Within hybrid DFT (HSE06), RbPbF3 in Pnma is found to have a calculated smallest valence-to-conduction band separation at the same k-point of 5.96 eV. hexagonal GdNbC2 in P6_3/mmc, No. 194 was studied in DFT (r2SCAN), where its formation energy ΔEcp relative to the most competing phases equals 76 meV atom⁻¹ and its DOS at the Fermi level equals 0.23 per eV per atom. Within DFT (r2SCAN), monoclinic W2Re3B2 in C2/c, No. 15 is found to have a total magnetic moment per atom of 0.00 μB/atom. Within DFT (r2SCAN), rhombohedral GdSc3(BO3)4 in R32, No. 155 is found to have a total magnetic moment per atom of 0.35 μB/atom. Mn2Fe2PtZn in P4/nmm was studied in DFT (r2SCAN), where its maximum on-site magnetic moment equals 3.80 μB, its Js equals 0.00 T, its magnitude of the spin polarization at the Fermi level equals 0.0 % and its energy of the lowest non-ferromagnetic order relative to the ferromagnetic state equals -153 meV per magnetic atom. orthorhombic SrSn4 in Cmcm, No. 63 was studied in DFT-PBE, where its density ρ equals 6.32 g/cc, its formation energy ΔEcp relative to the most competing phases equals 1 meV atom⁻¹, its cohesive energy per atom equals 3.18 eV per atom and its DOS at the Fermi level equals 0.53 per eV per atom. tetragonal RbZr2N3 in I4/mmm, No. 139 was studied in DFT (r2SCAN), where its ΔHf equals -1.50 eV per atom. Within DFT (r2SCAN), triclinic Li4WO5 in P-1, No. 2 is found to have a total magnetic moment per atom of 0.00 μB/atom. Within DFT (r2SCAN), tetragonal protactinium diphosphide in P4/nmm, No. 129 is found to have a shear modulus of 67 GPa and a tensile modulus of 172 GPa. rhombohedral barium orthovanadate in R-3m, No. 166 was studied in r2SCANh, where its ΔHf equals -3.16 eV per atom. Within DFT (r2SCAN), cubic Ca2HgPb in Fm-3m, No. 225 is found to have a total magnetic moment per atom of 0.00 μB/atom. rhombohedral Na3Cr5O8 in R-3m, No. 166 was studied in r2SCAN+U, where its density ρ equals 4.52 g/cc, its formation energy ΔEcp relative to the most competing phases equals 32 meV atom⁻¹ and its DOS at the Fermi level equals 0.02 per eV per atom. orthorhombic BaSr2Cl6 in Immm, No. 71 was studied in r2SCAN+rVV10, where its total magnetic moment per atom equals 0.00 μB/atom. Ta5Ge3B in P63/mcm was studied in DFT (r2SCAN), where its total magnetic moment per atom equals 0.00 μB/atom. Within r2SCAN+D4, HfRhBi in F-43m is found to have an average volume per atom of 21.5 Å³/atom. Within r2SCAN+rVV10, orthorhombic K2CuSbSe4 in C222, No. 21 is found to have a total magnetic moment per atom of 0.00 μB/atom. cubic GePH in P2_13, No. 198 was studied in DFT (r2SCAN), where its ΔHf equals 0.07 eV per atom. Zn(OH)F in P21 was studied in DFT (r2SCAN), where its density ρ equals 4.22 g/cc, its formation energy ΔEcp relative to the most competing phases equals 75 meV atom⁻¹ and its cohesive energy per atom equals 3.62 eV per atom. hexagonal PrCo4Ni in P-6m2, No. 187 was studied in DFT (r2SCAN), where its average volume per atom equals 14.3 Å³/atom. Within r2SCAN+U, Fe2OF3 in P-1 is found to have a ΔHf of -2.30 eV per atom. orthorhombic CrNiP in Pnma, No. 62 was studied in DFT-PBE, where its average volume per atom equals 11.5 Å³/atom. Within DFT (r2SCAN), orthorhombic KScTi2O6 in Amm2, No. 38 is found to have a total magnetic moment per atom of 0.00 μB/atom. monoclinic Pr2Lu4O9 in Cm, No. 8 was studied in DFT-PBEsol, where its ΔHf equals -3.47 eV per atom. tetragonal Mg2Zr7Pt in P4/mmm, No. 123 was studied in DFT (r2SCAN), where its density ρ equals 6.55 g/cc, its formation energy ΔEcp relative to the most competing phases equals 56 meV atom⁻¹, its cohesive energy per atom equals 5.10 eV per atom and its DOS at the Fermi level equals 0.69 per eV per atom.